{"formula": "Ba2Nb5O9", "sg": "P4/mmm", "case": "selenium at the oxygen position (site 1 of 4), 1 of 18 replaced", "xc": "r2SCAN", "DOS within ~0.4 eV of EF [states/eV per atom]": 0.245}
{"formula": "alpha-Rb2Te", "sg": "Pnma", "xc": "PBEsol", "formation energy from the elements [eV per atom]": -0.98}
{"formula": "Pd2NiTe2", "sg": "Ibam", "case": "(010) surface, 22.5 Å film", "xc": "r2SCAN+rVV10", "surface energy γ [J/m^2]": 0.42}
{"formula": "AsHSr", "sg": "P21/m", "case": "silicon at the arsenic position, 1 of 16 replaced", "xc": "r2SCAN", "unit-cell edge length a [angstrom]": 4.372, "length of lattice vector b [angstrom]": 4.795, "unit-cell parameter c [angstrom]": 6.468, "average distance from the dopant site to its nearest neighbor [angstrom]": 1.554, "atomic volume change ΔΩ/Ω0 [%]": 0.240}
{"formula": "ordered CuGa2PSe0.5S1.5", "sg": "C2", "xc": "r2SCAN", "formation energy from the elements [eV per atom]": -0.62}
{"formula": "Fe5Sb4", "sg": "I4/m", "xc": "SevenNet-l3i5 (machine-learned potential)", "remark": "doubtful: it relaxed to a cell whose proportions differ from the given one's by over 8%", "average volume per atom [Å3/atom]": 17.2}
{"formula": "PdAl2", "sg": "Pnma", "case": "Ge substituting for Al (10-fold site), 1 in 16", "xc": "MS-B86bl", "remark": "doubtful: it includes the strain energy of another functional's geometry", "ΔE_sub [eV]": 0.78}
{"formula": "HgSeTe2Zn2", "sg": "P1", "case": "neutral selenium vacancy defect (site 1 of 2), 24-atom simulation cell, with respect to the elemental phases", "xc": "vdW-DF3-opt1", "remark": "doubtful: it includes the strain energy of another functional's geometry", "E_f [eV]": 1.80}
{"formula": "NbS4Se2Sn2", "sg": "C2/m", "xc": "rVV10", "bulk elastic modulus [GPa]": 36}
{"formula": "F6K2Sn", "sg": "P-3m1", "xc": "SevenNet-l3i5 (machine-learned potential)", "average volume per atom [Å3/atom]": 16.5}
{"formula": "AuCrPt2", "sg": "P4/mmm", "case": "zinc at the platinum position, 1 of 16 replaced", "xc": "PBEsol+DMFT", "max. long-lived d moment (PM state) [μB]": 3.839, "max. instantaneous d moment [μB]": 4.012}
{"formula": "Ti2InGa", "sg": "P4/mmm", "case": "(110) surface, 6.1 Å film", "xc": "r2SCAN+D3(BJ)", "DOS within ~0.2 eV of EF [states/eV per atom]": 1.143}
{"formula": "AgIn4", "sg": "I4/m", "xc": "mTASK", "DOS within ~0.2 eV of EF [states/eV per atom]": 0.390}
{"formula": "Ni2Rh5", "sg": "I4/mmm", "case": "neutral rhodium vacancy defect (site 3 of 3), supercell size: 35 atoms", "xc": "r2SCAN", "DOS within ~0.4 eV of EF [states/eV per atom]": 1.287, "spin polarization P close to the Fermi level [%]": -19.17, "largest on-site spin moment [μB]": 0.930}
{"formula": "CrCo5", "sg": "Cm", "case": "(010) surface, 4.9 Å film", "xc": "optB88-vdW", "remark": "doubtful", "calculated energy band gap [eV]": 0.00}
{"formula": "GeTa", "sg": "P213", "case": "(001) surface plane, film 10.2 angstroms in thickness", "xc": "r2SCAN", "DOS within ~0.2 eV of EF [states/eV per atom]": 0.363}
{"formula": "ordered Ga0.75Al0.25P0.75As0.25", "sg": "Pmm2", "case": "neutral aluminum vacancy defect (next to 2 As and 2 P), 32-atom simulation cell, with respect to the elemental phases", "xc": "HSE06", "remark": "doubtful: it includes the strain energy of another functional's geometry", "E_f [eV]": 5.18}
{"formula": "NbTi2", "case": "(001) thin film, ~13 Å thick", "xc": "PBEsol+SOC", "DOS within ~0.2 eV of EF [states/eV per atom]": 1.711}
{"formula": "Ti2TaCo7Pt2", "sg": "P2/m", "case": "Cu substituting for Co (next to 8 Co, 2 Ta and 2 Ti), 1 in 14", "xc": "r2SCAN", "ΔE_sub [eV]": -1.12}
{"formula": "Ir2P2Y", "case": "(100) thin film, ~8 Å thick, indexed on the ordered crystal's axes", "xc": "HISS", "calculated energy band gap [eV]": 0.00}
{"formula": "Co2PtRh", "case": "(100) thin film, ~7 Å thick", "xc": "PBEsol", "WF [eV]": 5.04}
{"formula": "V2Mn3Ru3", "sg": "R3m", "xc": "AM05", "remark": "doubtful", "DOS within ~0.4 eV of EF [states/eV per atom]": 0.906, "spin polarization P close to the Fermi level [%]": 43.56, "largest on-site spin moment [μB]": 3.211}
{"formula": "FeAs4", "sg": "C2/m", "xc": "r2SCAN", "calculated energy band gap [eV]": 0.22}
{"formula": "Pt9Sc2Zn", "sg": "P4/mmm", "case": "neutral interstitial hydrogen, supercell size: 24 atoms", "xc": "r2SCAN", "max. displacement of host atoms [angstrom]": 0.108}